DFT results

InGaZnO<sub>4</sub> in the amorphous phase, O atom (bonded to 1 In, 1 Ga and 1 Zn; 3.52 Å from the defect) at interstitial H (charge -1; as a hydroxyl; nearest metals Zn at 2.6 Å, Zn at 2.7 Å, In at 2.7 Å, In at 2.9 Å and Zn at 3.4 Å); DFT-r2SCAN (remark: such values missed their lab check; a learned potential made the glass; it may ionize in a larger cell; metals trap two of the electrons, and in HSE06 such forms are almost never as stable as charge +1); quadrupole coupling C_Q of ¹⁷O 4.67 MHz; field-gradient asymmetry η 0.70
pristine Ru(0001), (cyclopentadienyl)tris(dimethylamido)hafnium adsorbed on a full inhibitor layer of pivalic acid (bound by tBuCOOH → C5H9O2* + ½ H2; 3.8 per nm²), surface cell area 1.57 nm², p = 10 Pa; transition-state theory on optB88-vdW//r²SCAN+rVV10 (remark: not checked against measurements; with estimated vibrations); log10 of the equilibrium fractional coverage by the intact molecule, ignoring reactions (250 °C) -8.1
the gas-phase reaction Mo(NtBu)2Cl2 → Mo(NtBu)2Cl + Cl; a collision-limit estimate on PBE0-D3(BJ) (remark: not checked against measurements); log10 of an upper bound on the high-pressure rate constant in s⁻¹ (200 °C) -27.5; log10 of an upper bound on the high-pressure rate constant in s⁻¹ (300 °C) -19.6; log10 of an upper bound on the high-pressure rate constant in s⁻¹ (400 °C) -14.0
HNEt2 adsorbed on bare monoclinic ZrO2(-111), molecularly adsorbed at 0.75 per nm²; r²SCAN+rVV10; adsorption energy (negative if bound) -1.55 eV
(101)-oriented alpha-cristobalite SiO<sub>2</sub> with 4.9 surface NH<sub>2</sub> sites per nm², band of the bend of NH bonded to Hf and Si (one mode per cell) at the reacting site after the step N-H* + Hf(NEtMe)4 → N-Hf(NEtMe)3* + HNEtMe, computational cell 1.6 nm² in area; DFT-PBEsol (remark: not checked against measurements; one of several forms of this termination; the product may have lower forms); infrared intensity (per cell, field normal to the surface) 99 km/mol
Nb(CH<sub>3</sub>O)<sub>4</sub> adsorbed on the Si-terminated NbSi<sub>2</sub>(10-12) surface; rev-vdW-DF2 (remark: some starts fell apart, so it may be short-lived); shortest bond from adsorbate Nb to surface Si 2.61 Å; shortest bond from adsorbate Nb to surface Nb 3.03 Å; shortest bond from adsorbate O to surface Si 1.72 Å; shortest bond from adsorbate O to surface Nb 2.14 Å; longest Nb-O bond length within the adsorbate 2.48 Å; longest C-O bond length within the adsorbate 1.44 Å
reaction of adsorbed H<sub>2</sub>O with adsorbed O to give 2 adsorbed OH on Cu(111); optB88-vdW//rev-vdW-DF2 (remark: not checked against measurements); reaction energy (each species adsorbed separately) -0.56 eV
AbbA-BccB-CaaC-stacked 3-layer GaS, sites labeled bottom to top, uppercase for anions and lowercase for cations; r²SCAN+rVV10; lattice constant (fixed at the lone layer's) 3.576 Å